{"compound": "ZrVAg", "space_group": "P4/nmm", "system": "(101) surface, 11.8 Å film", "method": "HSE06", "remark": "doubtful: it includes the strain energy of another functional's geometry", "surface energy [J/m²]": 1.69}
{"compound": "Ca2Au3Zn4Sn", "space_group": "P-4m2", "system": "neutral B interstitial, 30-atom cell, from the pure elements", "method": "BEEF-vdW", "remark": "doubtful: it includes the strain energy of another functional's geometry", "defect formation energy [eV]": 2.17}
{"compound": "IrNb", "system": "film with its surfaces parallel to the (101) planes, roughly 9 Å in thickness, outermost Nb sites occupied by V", "method": "PBEsol+SOC", "computed band gap [eV]": 0.00}
{"compound": "Cu₄Mn₃Ge₂", "space_group": "P6̄2m", "method": "r2SCAN", "energy of formation [eV per atom]": -0.07}